* NaSrAs3O9·3H2O (P-1, triclinic): r2SCAN0 computed direct band gap 6.90 eV, crystal density 3.19 g/cc, energy relative to competing phases 42 meV atom⁻¹